Computed values

Ta₃AlC₂ (P6₃/mmc, no. 194), point defect Pt_Al, 1 in every 8 substituted / HSE06 / substitution energy 0.44 eV